{"formula": "F-terminated wurtzite ZnO(10-10) with 11.9 F/nm²", "case": "ligand transfer F* + Zn(C2H5)2 → C2H5* + ZnF(C2H5), which hands C2H5 to a top Zn atom (originally bonded to 4 F and 1 O), periodic surface cell, 1.34 nm² in area", "xc": "rev-vdW-DF2//r²SCAN+rVV10", "remark": "not checked against measurements; its electronic state is in doubt; the surface is metastable, as it has a lower form", "adsorption energy before reaction (negative if bound) [eV]": -0.55}
{"formula": "hydrogen-terminated silicon (111) with one Si-H bond per top-layer atom", "case": "etch step (*Si)GeF3 + HF(g) → *SiH + GeF4(g) (HF breaking the last Ge-Si back bond), simulation box with 1.15 nm² in-plane area", "xc": "RPBE//r²SCAN+rVV10", "remark": "not checked against measurements", "reactant adsorption energy (negative if bound) [eV]": -0.12, "reaction energy from separated reactants to separated products [eV]": 0.16, "ΔE (separated reactants → adsorbed products) [eV]": 0.29, "desorption energy E_des of the volatile product [eV]": -0.12}
{"formula": "Ge(100)-(2×1), with one H on each dimer atom", "case": "etch step (*Ge)2(*GeH)GeH + CF2(g) → (*Ge)2GeH-CF2-*GeH (CF2 inserting into the Ge-Ge dimer bond), 1.28 nm² cell", "xc": "r²SCAN+rVV10", "remark": "not checked against measurements", "reactant adsorption energy (negative if bound) [eV]": -0.20, "E(product) − E(separated reactants) [eV]": -2.15}
{"formula": "amorphous InGaZnO4 with 6.9×10¹⁴ OH/cm²", "case": "reaction O-SiH3* + H2O → O-SiH2(OH)* + H2 (co-reactant's ligand exchange; following O-H* + SiH3(NiPr2) → O-SiH3* + HNiPr2; the grafted Si is bonded to one O of the surface), slab model with a 1.16 nm² lateral cell", "xc": "HSE06-D3(BJ)//r²SCAN+rVV10", "remark": "not checked against measurements; one patch of a glass that a learned potential made", "adsorption energy before reaction (negative if bound) [eV]": -1.06, "reaction energy from separated reactants to separated products [eV]": -1.06, "ΔE_rxn from the separated reactants to the separated products, at the most favourable site found [eV]": -1.24, "ΔE_rxn from the separated reactants to the adsorbed products, prior to desorption [eV]": -1.13, "desorption energy of the gas-phase product [eV]": 0.07}
{"formula": "otherwise H-covered Si(001)-2×1, with one Ga atom just under the site", "case": "reaction Si2H6(g) → SiH3* + SiH3* (dissociative adsorption) at the two atoms of one dimer (bare Si and bare Si), 2.36 nm² cell", "xc": "r²SCAN+rVV10", "remark": "not checked against measurements", "adsorption energy before reaction (negative if bound) [eV]": -0.46, "energy of the product relative to the separated reactants [eV]": -1.93}
{"formula": "Mo(110), with half a layer of O in threefold hollows (2×1)", "case": "reaction H2O → OH* + H* (dissociative adsorption), 1.12 nm² cell", "xc": "rev-vdW-DF2//r²SCAN+rVV10", "remark": "not checked against measurements", "adsorption energy before reaction (negative if bound) [eV]": -0.66, "energy of the product relative to the separated reactants [eV]": -0.81, "energy of reaction from isolated reactants to product, at the best site identified [eV]": -1.54}
{"formula": "single-silanol-terminated (101) surface of α-cristobalite SiO2 with a hydroxyl density of 4.9 nm⁻²", "case": "etch step (*O)2Si(OH)2 + HF(g) → (*O)SiF(OH)2 + *OH (HF breaking the Si-O back bond; once the site has reacted with 1 H2O), simulation box with 1.63 nm² in-plane area", "xc": "r²SCAN+rVV10", "remark": "not checked against measurements", "reactant adsorption energy (negative if bound) [eV]": -0.68, "E(product) − E(separated reactants) [eV]": -0.47, "ΔEr for the best of the sites examined (separated reactants to product) [eV]": -0.66}
{"formula": "otherwise H-terminated Si(001)-(2×1) with rebonded SB steps", "case": "reaction Si2H6(g) → SiH3* + SiH3* (dissociative adsorption) at two neighbouring rebonded atoms at a step's foot (bare Ge and bare Ge), slab model with a 4.73 nm² lateral cell", "xc": "RPBE//r²SCAN+rVV10", "remark": "not checked against measurements", "adsorption energy before reaction (negative if bound) [eV]": 0.08, "energy of the product relative to the separated reactants [eV]": -1.62}